DFT results

With GGA-PBEsol, we obtain for NiZnSi (Pmmm) a mean density of states in a window of roughly ±0.2 eV centred on E_F of 0.422 states/eV per atom, an avg. Fermi velocity v_F of 6.470 10⁵ m/s, a VRH shear modulus G of 57.98 GPa, a VRH-averaged elastic modulus E of 152.5 GPa, a Poisson's ratio (Voigt–Reuss–Hill average) of 0.315 and a longitudinal sound velocity v_l (polycrystalline) of 5.911 km s⁻¹.

With HSE, we obtain for LaO (I-43m) a mean density of states in a window of roughly ±0.2 eV centred on E_F of 0.509 states/eV per atom.

Calculations on TiTaMo2 (Pmmm) with MS-PBEl yield a mean density of states in a window of roughly ±0.2 eV centred on E_F of 1.146 states/eV per atom and an avg. Fermi velocity v_F of 4.666 10⁵ m/s.

Calculations on tungsten phosphide (WP) (P63/mmc) (started as wurtzite) with GGA-PBEsol yield a mean density of states in a window of roughly ±0.2 eV centred on E_F of 0.932 states/eV per atom, an avg. Fermi velocity v_F of 4.112 10⁵ m/s, an isotropically averaged Drude plasma energy of 5.838 eV, a bare in-plane plasma frequency ω_p,ab of 5.604 eV, a Drude plasma energy ħω_p along the c axis of 6.280 eV and a direction-averaged ρλ of 7.706 10⁻¹⁶ Ω m².